Relaxed structures from a DFT study of Si on Al's site at the Al core of the 90° Shockley partial in AlAs (F-43m)

They can include metastable forms and reference structures, such as a clean host or a free molecule. Learned potentials proposed many of the starting structures, and made any amorphous part.

The defect in the dipole's cell (Al287As288Si, charge -1), relaxed in r2SCAN:
576
Lattice="19.6482 -19.728 0.0167 22.0094 19.728 -0.0284 0 0 16.0645" pbc="T T T"
As 20.436 -16.858 0.025
Al 22.727 -16.027 0.025
As 15.68 -13.562 0.026
As 22.627 -13.569 0.014
Al 18.001 -12.739 0.024
As 10.993 -10.274 0.032
As 17.977 -10.272 0.016
Al 20.299 -9.451 0.011
Al 13.325 -9.433 0.01
As 20.338 -6.988 0.009
Al 29.49 -6.272 0.014
Al 15.72 -6.151 0.005
Al 22.659 -6.16 0.002
Al 8.618 -6.129 0.028
As 29.516 -3.854 0.004
As 8.53 -3.661 0.03
As 15.854 -3.692 0
As 22.793 -3.698 -0.002
Al 3.813 -2.87 0.024
Al 18.218 -2.869 0.002
As 18.585 -0.426 -0.003
As 38.186 -0.419 0.011
Al 1.115 0.413 0.026
Al 7.911 0.426 0.042
As 35.467 2.831 0.03
As 21.206 2.875 -0.007
Al 23.545 3.704 -0.01
Al 37.781 3.694 0.012
Al 16.7 3.765 -0.003
As 30.668 6.086 0.03
As 16.755 6.204 0.002
As 23.646 6.167 -0.003
Al 19.055 7.013 -0.003
Al 25.982 6.974 0.002
Al 32.998 6.955 0.019
As 26.008 9.444 0.002
As 19.065 9.463 0.004
Al 14.452 10.242 0.019
Al 21.368 10.287 -0.003
Al 28.336 10.269 0.015
As 21.321 12.745 -0.001
As 28.307 12.742 0.003
Al 16.69 13.55 0.017
Al 23.629 13.565 -0.004
As 23.514 16.025 -0.01
Al 18.846 16.856 0.006
As 36.227 -3.727 0.05
Al 31.769 -2.954 0.113
As 31.457 -0.587 0.103
As 3.464 -0.418 0.075
Al 35.805 0.352 0.112
Al 30.672 3.582 0.069
As 14.414 12.684 0.054
Al 13.999 0.608 0.248
Al 11.67 0.62 1.333
As 12.255 -3.566 1.853
Al 24.385 0.412 1.926
As 10.975 2.93 1.915
As 16.98 -16.848 2.037
Al 19.284 -16.021 2.035
As 19.175 -13.561 2.028
As 26.068 -13.524 1.993
Al 14.479 -12.765 2.036
Al 21.482 -12.739 2.023
As 14.478 -10.277 2.025
As 21.448 -10.28 2.017
As 28.344 -10.285 1.988
Al 23.753 -9.451 2.013
Al 30.659 -9.516 2.004
Al 9.831 -9.41 2.041
Al 16.813 -9.449 2.026
As 30.646 -7.09 2.003
As 16.855 -6.977 2.028
As 23.778 -6.997 2.01
As 9.843 -6.911 2.033
Al 19.194 -6.159 2.018
Al 26.088 -6.189 2.002
Al 12.189 -6.061 1.956
As 5.036 -3.674 2.037
As 19.33 -3.696 2.022
As 26.177 -3.735 1.999
Al 21.674 -2.86 2.002
Al 28.484 -2.929 1.999
Al 14.704 -2.817 1.988
As 28.828 -0.486 2.016
As 22.019 -0.41 1.991
Al 17.549 0.414 2.033
Al 39.336 0.42 1.998
As 4.226 2.866 2.011
As 17.773 2.873 2.005
As 24.708 2.867 1.988
Al 27.091 3.648 1.986
Al 34.22 3.562 2.048
Al 20.081 3.709 2.003
Al 6.479 3.762 1.983
Al 13.242 3.804 1.97
As 27.154 6.129 2.002
As 34.16 6.075 2.02
As 13.301 6.234 2
As 20.182 6.169 2.004
Al 29.503 6.936 2.039
Al 8.719 7.006 1.952
Al 15.609 7.003 2.009
Al 22.496 6.999 2.003
As 15.611 9.445 2.019
As 29.521 9.433 2.021
As 22.524 9.462 2.006
Al 17.905 10.275 2.01
Al 24.844 10.284 2.007
As 17.859 12.725 2.012
As 24.812 12.751 2.007
Al 20.15 13.559 2.007
Al 27.133 13.587 2.012
As 20.035 16.013 1.998
Al 22.32 16.848 1.997
As 22.016 19.304 1.996
Al 32.914 -6.21 2.076
As 32.866 -3.768 2.141
Al 7.358 -2.8 2.075
Al 35.105 -2.809 2.06
As 15.272 -0.423 2.071
As 34.583 -0.433 2.063
Al 4.657 0.423 2.065
As 31.81 2.736 2.117
As 7.05 -0.347 2.186
Al 31.246 0.3 2.296
As 11.781 -0.389 3.649
Al 11.192 -2.763 3.928
Al 27.677 0.396 3.922
Al 35.912 0.381 3.888
Al 9.866 3.789 3.949
As 20.445 -16.854 4.042
Al 22.74 -16.026 4.04
As 15.691 -13.556 4.039
As 22.634 -13.569 4.029
Al 18.011 -12.736 4.035
Al 24.928 -12.739 4.019
As 10.992 -10.279 4.044
As 17.983 -10.273 4.03
As 24.888 -10.291 4.016
Al 20.303 -9.453 4.025
Al 27.192 -9.495 4
Al 13.314 -9.402 4.022
As 27.187 -7.059 4.006
As 20.34 -6.993 4.023
As 13.334 -6.905 3.999
Al 29.504 -6.333 4.008
Al 22.656 -6.162 4.017
Al 15.695 -6.123 4.032
Al 8.682 -6.017 4.043
As 29.497 -3.924 3.985
As 15.797 -3.654 4.04
As 22.778 -3.705 4.014
As 36.275 -3.738 4.024
As 8.713 -3.498 4.05
Al 3.794 -2.878 4.037
Al 18.183 -2.851 4.024
Al 25.1 -2.882 4.002
As 3.463 -0.423 4.028
As 25.37 -0.428 3.993
As 38.268 -0.416 4.019
Al 1.136 0.419 4.018
Al 14.081 0.395 4.035
Al 20.911 0.424 4.024
As 28.222 2.823 4.028
As 35.497 2.844 4.039
As 14.328 2.865 3.961
As 21.213 2.877 4.009
As 7.569 3.011 4.004
Al 16.628 3.695 4.002
Al 23.551 3.705 3.994
Al 37.803 3.705 4.016
As 9.866 6.23 3.954
As 16.726 6.153 4.012
As 23.654 6.172 4.006
Al 32.996 6.949 4.024
Al 12.164 7.023 4.004
Al 19.03 6.983 4.01
Al 25.99 6.989 4.002
As 19.053 9.439 4.012
As 12.157 9.454 4.009
As 26.026 9.466 4.011
Al 14.462 10.248 4.025
Al 21.357 10.273 4.014
Al 28.358 10.308 4.019
As 14.435 12.685 4.041
As 21.314 12.732 4.013
As 28.361 12.8 4.013
Al 16.713 13.544 4.021
Al 23.62 13.556 4.013
As 23.502 16.015 4.007
Al 18.888 16.856 4.011
As 18.565 -0.407 4.085
Al 30.652 3.573 4.106
As 30.66 6.077 4.068
Al 31.719 -3.037 4.189
Al 8.049 0.615 4.288
As 31.251 -0.625 4.714
Al 10.374 0.61 5.377
As 28.932 -0.616 5.759
As 34.908 -0.457 5.945
As 10.99 2.939 5.929
As 19.177 -13.56 6.046
As 26.069 -13.524 6.04
Al 14.514 -12.721 6.043
Al 21.486 -12.741 6.04
As 21.45 -10.281 6.034
As 28.345 -10.274 6.011
As 14.49 -10.244 6.031
Al 23.756 -9.455 6.023
Al 30.655 -9.494 6.034
Al 9.83 -9.409 6.047
Al 16.824 -9.439 6.035
As 30.65 -7.062 6.037
As 16.864 -6.975 6.028
As 23.78 -7.002 6.024
As 9.84 -6.912 6.047
Al 19.199 -6.159 6.029
Al 26.094 -6.208 6.016
Al 12.184 -6.06 6.027
As 26.174 -3.758 6.012
As 5.01 -3.707 6.037
As 19.33 -3.7 6.024
As 12.243 -3.569 6.024
Al 28.492 -3.029 5.98
Al 21.67 -2.864 6.021
Al 35.149 -2.92 6.031
Al 7.319 -2.816 6.041
As 22.007 -0.415 6.033
Al 24.326 0.44 6.005
Al 39.384 0.43 6.011
As 4.221 2.873 6.037
As 17.744 2.869 6.016
As 24.681 2.888 6.014
Al 13.276 3.734 5.977
Al 20.065 3.699 6.012
Al 27.045 3.701 6
Al 34.306 3.684 6.049
Al 6.488 3.758 6.034
As 13.299 6.182 5.997
As 20.174 6.161 6.018
As 27.136 6.168 6.022
As 34.204 6.158 6.035
Al 8.72 7.014 5.972
Al 15.599 6.989 6.018
Al 22.492 6.988 6.014
Al 29.486 6.968 6.045
As 15.608 9.436 6.029
As 22.519 9.451 6.02
As 29.514 9.454 6.033
Al 17.909 10.257 6.021
Al 24.839 10.271 6.019
As 17.871 12.706 6.018
As 24.801 12.734 6.019
Al 20.159 13.555 6.024
Al 27.12 13.564 6.016
As 20.051 16.012 6.019
Al 22.337 16.853 6.022
As 22.076 19.316 6.027
As 16.98 -16.846 6.058
Al 19.289 -16.022 6.054
Al 32.952 -6.278 6.08
As 32.925 -3.845 6.136
Al 14.657 -2.792 6.065
As 6.755 -0.415 6.116
Al 4.483 0.413 6.079
Al 17.363 0.424 6.075
As 31.971 2.815 6.141
As 14.966 -0.344 6.193
Al 32.662 0.429 6.408
As 10.231 -0.398 7.682
Al 10.837 -2.78 7.939
As 25.545 -0.415 7.937
Al 27.938 0.414 7.86
Al 35.978 0.388 7.942
Al 9.882 3.78 7.931
As 22.641 -13.56 8.049
Al 24.928 -12.701 8.037
As 17.98 -10.268 8.046
As 24.904 -10.253 8.034
Al 27.214 -9.453 8.019
Al 13.321 -9.42 8.044
Al 20.303 -9.448 8.041
As 20.341 -6.985 8.039
As 27.235 -7.002 8.026
As 13.359 -6.938 8.023
Al 22.663 -6.157 8.031
Al 29.548 -6.215 8.039
Al 15.713 -6.146 8.039
As 29.615 -3.755 8.028
As 36.284 -3.788 8.031
As 15.844 -3.688 8.031
As 22.793 -3.695 8.026
Al 18.206 -2.866 8.036
Al 25.121 -2.862 8.008
As 18.554 -0.421 8.036
As 38.294 -0.431 8.022
Al 20.882 0.429 8.022
As 7.635 2.877 8.012
As 21.195 2.88 8.026
As 28.251 2.858 7.984
As 14.405 3.009 8.014
Al 23.533 3.713 8.021
Al 37.807 3.707 8.041
Al 16.692 3.764 8.028
As 9.86 6.217 7.975
As 16.755 6.206 8.029
As 23.638 6.174 8.03
Al 12.168 6.991 8.002
Al 19.055 7.011 8.029
Al 25.973 6.983 8.034
Al 32.996 6.966 8.04
As 12.161 9.424 8.012
As 19.065 9.463 8.035
As 26.002 9.45 8.035
Al 14.464 10.226 8.044
Al 21.37 10.283 8.032
Al 28.331 10.272 8.042
As 21.325 12.741 8.035
As 28.301 12.742 8.033
Al 16.723 13.497 8.029
Al 23.633 13.562 8.032
As 23.522 16.022 8.032
Al 18.891 16.832 8.029
As 20.449 -16.853 8.067
Al 22.74 -16.022 8.059
As 15.684 -13.554 8.056
Al 18.008 -12.734 8.053
As 10.991 -10.266 8.061
Al 8.611 -6.128 8.057
As 8.522 -3.667 8.061
Al 3.821 -2.87 8.06
As 3.483 -0.418 8.14
Al 1.146 0.42 8.093
Al 7.943 0.406 8.073
As 35.489 2.831 8.06
Al 30.655 3.625 8.088
As 30.658 6.114 8.055
As 14.435 12.665 8.078
Al 31.938 -3.022 8.204
Al 13.969 0.615 8.305
As 32.503 -0.617 8.698
Al 11.63 0.636 9.401
As 34.765 -0.61 9.831
As 12.251 -3.539 9.913
As 28.822 -0.474 9.912
As 10.973 2.959 9.938
As 26.073 -13.534 10.031
As 21.453 -10.275 10.046
As 28.34 -10.279 10.025
Al 30.657 -9.524 10.033
Al 23.76 -9.445 10.042
As 30.644 -7.097 10.036
As 23.79 -6.99 10.037
Al 19.195 -6.16 10.047
Al 26.102 -6.181 10.029
Al 12.188 -6.044 10.003
As 19.331 -3.696 10.049
As 26.197 -3.722 10.017
Al 21.674 -2.858 10.031
Al 28.511 -2.933 10.024
Al 14.707 -2.824 10.027
As 22.02 -0.408 10.015
Al 24.381 0.425 9.962
Al 39.331 0.43 10.046
As 17.769 2.874 10.038
As 24.702 2.876 10.016
Al 6.495 3.748 9.994
Al 20.077 3.712 10.041
Al 27.078 3.667 10.024
Al 13.245 3.811 9.992
As 27.149 6.143 10.035
As 34.153 6.081 10.043
As 13.304 6.239 10.03
As 20.178 6.172 10.042
Al 8.716 7.014 9.981
Al 15.614 6.999 10.039
Al 22.494 6.999 10.042
As 22.523 9.462 10.045
Al 17.91 10.266 10.047
Al 24.844 10.284 10.046
As 24.813 12.752 10.046
Al 20.155 13.551 10.045
Al 27.135 13.587 10.046
As 20.038 16.008 10.045
Al 22.324 16.846 10.037
As 22.006 19.303 10.045
As 16.987 -16.843 10.072
Al 19.294 -16.015 10.07
As 19.177 -13.556 10.059
Al 14.478 -12.764 10.064
Al 21.485 -12.734 10.052
As 14.476 -10.276 10.054
Al 9.832 -9.404 10.072
Al 16.813 -9.449 10.055
As 16.856 -6.978 10.056
As 9.844 -6.904 10.063
Al 32.939 -6.315 10.128
As 5.04 -3.672 10.076
Al 35.152 -3.041 10.055
Al 7.364 -2.799 10.104
As 15.244 -0.425 10.123
Al 4.674 0.426 10.123
Al 17.531 0.414 10.081
As 31.767 2.784 10.14
As 4.238 2.868 10.05
Al 34.201 3.576 10.057
Al 29.495 6.957 10.069
As 15.615 9.438 10.053
As 29.519 9.448 10.051
As 17.863 12.717 10.055
As 32.899 -3.889 10.238
As 7.084 -0.338 10.246
Al 31.071 0.401 10.381
As 11.731 -0.343 11.788
Al 27.73 0.386 11.914
Al 9.868 3.815 11.946
Al 24.924 -12.738 12.047
As 24.885 -10.29 12.047
Al 27.188 -9.492 12.036
As 27.183 -7.056 12.039
As 20.341 -6.995 12.05
As 13.34 -6.908 12.031
Al 29.501 -6.334 12.041
Al 22.658 -6.161 12.043
As 29.495 -3.921 12.015
As 22.785 -3.703 12.035
Al 25.108 -2.877 12.025
Al 11.166 -2.766 11.987
As 25.407 -0.424 12.003
As 38.123 -0.422 11.99
Al 35.734 0.405 12.001
As 28.227 2.824 12.047
As 14.331 2.872 11.987
As 21.218 2.877 12.042
As 7.584 3.02 12.045
Al 16.638 3.698 12.039
Al 23.557 3.702 12.036
Al 37.792 3.693 12.041
As 9.865 6.243 11.992
As 16.723 6.154 12.049
As 23.657 6.169 12.042
Al 12.167 7.019 12.034
Al 25.993 6.985 12.047
As 12.154 9.447 12.042
As 26.028 9.463 12.048
As 28.361 12.798 12.049
As 23.497 16.015 12.049
Al 18.865 16.851 12.043
As 20.447 -16.853 12.078
Al 22.741 -16.021 12.071
As 15.678 -13.567 12.068
As 22.629 -13.566 12.061
Al 18.002 -12.743 12.065
As 10.994 -10.275 12.074
As 17.979 -10.278 12.059
Al 20.3 -9.456 12.054
Al 13.317 -9.405 12.054
Al 15.703 -6.129 12.065
Al 8.684 -6.031 12.078
As 36.262 -3.757 12.105
As 15.811 -3.661 12.071
As 8.706 -3.508 12.086
Al 3.791 -2.878 12.073
Al 18.196 -2.854 12.057
As 3.446 -0.425 12.066
As 18.582 -0.41 12.113
Al 1.114 0.418 12.066
Al 14.086 0.415 12.098
Al 20.931 0.422 12.059
As 35.456 2.856 12.052
Al 30.637 3.625 12.147
As 30.652 6.112 12.096
Al 19.028 6.986 12.05
Al 32.996 6.955 12.058
As 19.049 9.443 12.057
Al 14.466 10.216 12.07
Al 21.355 10.274 12.053
Al 28.359 10.306 12.057
As 14.441 12.645 12.108
As 21.31 12.733 12.056
Al 16.71 13.518 12.071
Al 23.618 13.556 12.051
Al 31.717 -3.033 12.223
Al 8.039 0.646 12.356
As 31.217 -0.619 12.618
Si 10.332 0.647 13.436
As 28.904 -0.634 13.786
As 10.961 2.907 13.939
As 28.337 -10.281 14.045
Al 26.078 -6.211 14.048
As 26.15 -3.762 14.039
As 12.263 -3.58 14.046
Al 28.471 -3.049 14.025
Al 24.379 0.422 14.05
Al 39.254 0.412 14.041
As 24.697 2.876 14.049
Al 13.292 3.7 14.015
Al 20.074 3.698 14.047
As 13.279 6.154 14.032
Al 8.712 7.011 14.011
Al 22.495 6.987 14.05
As 21.985 19.316 14.041
As 16.955 -16.853 14.084
Al 19.27 -16.031 14.082
As 19.163 -13.568 14.077
As 26.061 -13.52 14.07
Al 14.514 -12.726 14.079
Al 21.473 -12.746 14.071
As 21.44 -10.287 14.065
As 14.493 -10.25 14.06
Al 23.745 -9.459 14.053
Al 30.648 -9.503 14.065
Al 9.833 -9.417 14.085
Al 16.827 -9.443 14.067
As 30.629 -7.076 14.072
As 16.871 -6.979 14.06
As 23.767 -7.007 14.053
As 9.844 -6.917 14.082
Al 32.925 -6.276 14.119
Al 19.206 -6.161 14.059
Al 12.192 -6.076 14.061
As 5.009 -3.709 14.071
As 19.343 -3.703 14.054
Al 21.685 -2.865 14.052
Al 35.086 -2.915 14.1
Al 7.321 -2.833 14.076
Al 14.681 -2.8 14.097
As 34.82 -0.456 14.056
As 6.768 -0.421 14.14
As 22.046 -0.419 14.058
Al 4.483 0.42 14.096
Al 17.393 0.422 14.106
As 31.956 2.842 14.136
As 4.221 2.877 14.066
As 17.752 2.869 14.051
Al 27.065 3.67 14.053
Al 34.278 3.69 14.095
Al 6.482 3.768 14.074
As 27.147 6.145 14.059
As 20.177 6.161 14.053
As 34.203 6.162 14.066
Al 15.588 6.97 14.059
Al 29.491 6.964 14.097
As 15.601 9.418 14.079
As 22.521 9.45 14.055
As 29.516 9.451 14.07
Al 17.897 10.261 14.066
Al 24.842 10.269 14.055
As 17.854 12.715 14.081
As 24.803 12.733 14.053
Al 20.143 13.564 14.061
Al 27.122 13.56 14.052
As 20.022 16.025 14.06
Al 22.312 16.858 14.054
As 32.871 -3.851 14.183
As 15.002 -0.352 14.22
Al 32.548 0.432 14.351
As 10.21 -0.38 15.642
Al 10.853 -2.803 15.941
Al 28.054 0.343 15.947
As 13.369 -6.954 16.049
As 25.586 -0.423 15.994
Al 20.911 0.422 16.046
As 28.277 2.814 16.03
Al 9.868 3.754 15.995
As 9.861 6.195 16.001
Al 12.165 6.986 16.041
As 12.155 9.42 16.044
Al 24.911 -12.709 16.069
As 24.881 -10.268 16.065
Al 27.19 -9.48 16.054
As 27.186 -7.044 16.059
Al 25.12 -2.855 16.05
As 7.614 2.886 16.053
As 14.414 3.007 16.054
